DFT results

Q: What does rev-vdW-DF2 on r²SCAN+rVV10 geometries give for the reaction Al-O + H2O → Al-OH + H-O of one molecule with one Al-O bond in Al₂SiO₅ in non-crystalline form (search over bonds of this kind, lowest result) (remark: barely checked against measurements; a learned potential made the glass; probably about 0.2 eV too low, to judge by coupled cluster on molecules; the search is unsure in glasses with a metal; a higher saddle may lie on the way)?
A: The transition-state energy (relative to the free gas and the empty glass) is -0.96 eV.

Task: estimate the ωB97M-V//r²SCAN+rVV10 result for the reaction [C5H9O2]* + MoO2Cl2 → Cl* + [C5H9O2]MoO2Cl at a full inhibitor layer of pivalic acid (bound by tBuCOOH + OH* → C5H9O2* + H2O; 3.6 per nm²), less one molecule per cell, on amorphous Al₂O₃ film surface with an areal OH density of 7.2/nm² (lateral cell area: 1.11 nm²) (remark: not checked against measurements; from a constrained structure, not a true saddle; one patch of a glass that a learned potential made; the products lie above the transition state; the slab has a lower form).
Answer: transition-state energy (relative to the separated reactants) 0.71 eV

Task: estimate the HSE06-D3(BJ)//r²SCAN+rVV10 result for the reaction O-[C3H9Si]* + AlMe3 → O-AlMe2* + [C3H9Si]Me (AlMe3 = trimethylaluminium) at a full inhibitor layer of (dimethylamino)trimethylsilane (bound by SiMe3(NMe2) + H* → SiC3H9* + C2H7N; 2.8 per nm²), less one molecule per cell, on amorphous SiO₂ film surface with an areal OH density of 4.1/nm² (lateral cell area: 1.45 nm²) (remark: not checked against measurements; one patch of a glass that a learned potential made; the slab has a lower form).
Answer: transition-state energy (relative to the separated reactants) 1.27 eV, activation barrier (from the adsorbed state) 2.21 eV, reaction energy (from the separated reactants to the adsorbed products) -1.28 eV and reaction energy (from the separated reactants to the separated products) -0.83 eV

Q: What does r²SCAN+rVV10 give for the reaction MoCl5 → MoCl5* (between the inhibitors) at a full inhibitor layer of butanethiol (bound by BuSH → C4H9S* + ½ H2; 5.7 per nm²), less one molecule per cell, on bare Ru(0001) (1.57 nm² cell) (remark: not checked against measurements; the inhibitors move aside, over an unknown barrier; the top may be a constrained point on the way into the layer)?
A: The transition-state energy (relative to the separated reactants) is -1.76 eV.

Task: estimate the RPBE//r²SCAN+rVV10 result for the reaction CoCp2 → Co(C5H5)* + C5H5* (CoCp2 = bis(cyclopentadienyl)cobalt) on bare Co(0001) (0.84 nm² cell) (remark: r2SCAN+rVV10 missed its lab check on barriers; from a constrained structure, not a true saddle).
Answer: transition-state energy (relative to the separated reactants) 1.25 eV

Task: estimate the optB88-vdW//r²SCAN+rVV10 result for the reaction [C4H9S]* + MoCl5 → Cl* + [C4H9S]MoCl4 at a full inhibitor layer of butanethiol (bound by BuSH → C4H9S* + H*; 0.8 per nm²) on clean, unfunctionalized surface of amorphous HfO₂ (lateral cell area: 1.19 nm²) (remark: not checked against measurements; one patch of a glass that a learned potential made).
Answer: transition-state energy (relative to the separated reactants) -1.41 eV, activation barrier (from the adsorbed state) 1.15 eV, reaction energy (from the separated reactants to the adsorbed products) -2.06 eV and reaction energy (from the separated reactants to the separated products) -0.77 eV

Task: estimate the r²SCAN+rVV10 result for the reaction Si-H + H2 → Si-H + H2 of one molecule with one Si-H bond in hydrogenated amorphous silicon carbonitride (SiCN:H) with 39% H (modelled as Si36N22C28H54) (mean over 3 typical bonds) (remark: barely checked against measurements; the glass is a bond-switching model; probably about 0.2 eV too low, to judge by coupled cluster on molecules).
Answer: transition-state energy (relative to the free gas and the empty glass) 2.51 eV and activation barrier (from the molecule's lowest state beside the bond) 2.57 eV

Q: What does r²SCAN+rVV10 give for the reaction Mo(MeCp)(CO)2(NO) → O* + C8H7MoNO2* (Mo(MeCp)(CO)2(NO) = dicarbonyl(methylcyclopentadienyl)(nitrosyl)molybdenum) at a full inhibitor layer of acetic acid (bound by AcOH → C2H3O2* + ½ H2; 7.4 per nm²), less one molecule per cell, on bare W(110) slab (lateral cell area: 1.48 nm²) (remark: not checked against measurements)?
A: The transition-state energy (relative to the separated reactants) is 1.11 eV and the activation barrier (from the adsorbed state) is 1.60 eV.

Q: What does optB88-vdW//r²SCAN+rVV10 give for the reaction [C2H3O2]* + Ru(tmm)(CO)3 → [C2H3O2]Ru(tmm)(CO)2* + CO (Ru(tmm)(CO)3 = tricarbonyl(trimethylenemethane)ruthenium) at a full inhibitor layer of acetic acid (bound by AcOH + OH* → C2H3O2* + H2O; 5.7 per nm²) on wurtzite-structure (B4) CoO(0001) with 5.7 bridging OH per nm², standing in for the native oxide of cobalt (lateral cell area: 1.40 nm²) (remark: not checked against measurements; an unconfirmed saddle; this method nearly closes the oxide's gap)?
A: The transition-state energy (relative to the separated reactants) is 1.51 eV and the activation barrier (from the adsorbed state) is 2.07 eV.

Task: estimate the r²SCAN+rVV10 result for the reaction Mo(CO)6 → Mo(CO)5* + CO at a full inhibitor layer of trichloro(propyl)silane (bound by Si(nPr)Cl3 + H* → SiC3H7Cl2* + HCl; 2.6 per nm²) on amorphous Si₃N₄ with 4.3 NH₂ and 4.3 NH per 100 Å² of surface (lateral cell area: 1.16 nm²) (remark: not checked against measurements; its edge-sharing tetrahedra may be unusually reactive; one patch of a glass that a learned potential made; the slab has a lower form).
Answer: transition-state energy (relative to the separated reactants) 1.78 eV, activation barrier (from the adsorbed state) 2.38 eV, shift of the transition-state energy by the inhibitor (inhibited less uninhibited surface, each at its best site) 1.24 eV, reaction energy (from the separated reactants to the adsorbed products) 1.07 eV and reaction energy (from the separated reactants to the separated products) 1.09 eV

Q: What does optB88-vdW//r²SCAN+rVV10 give for the reaction C4H9S* + H2O → BuSH + OH* at a full inhibitor layer of butanethiol (bound by BuSH → C4H9S* + ½ H2; 5.9 per nm²) on bare Mo(110) slab (lateral cell area: 1.54 nm²) (remark: r2SCAN+rVV10 missed its lab check on layers' densities and losses; a higher saddle may lie on the way)?
A: The transition-state energy (relative to the separated reactants) is 0.49 eV and the largest barrier from a minimum on the path itself is 0.29 eV.

Q: What does rev-vdW-DF2//r²SCAN+rVV10 give for the reaction HfCl4 → HfCl3* + Cl* at a full inhibitor layer of butylphosphonic acid (bound by BuPO3H2 → PC4H10O3* + ½ H2; 5.4 per nm²), less one molecule per cell, on bare Cu(111) slab (lateral cell area: 1.48 nm²) (remark: not checked against measurements; from a constrained structure, not a true saddle; the inhibitors move aside, over an unknown barrier; the reference layer relaxed to a lower form; the top may be a constrained point on the way into the layer)?
A: The transition-state energy (relative to the separated reactants) is 0.64 eV and the shift of the transition-state energy by the inhibitor (inhibited less uninhibited surface, each at its best site) is 1.28 eV.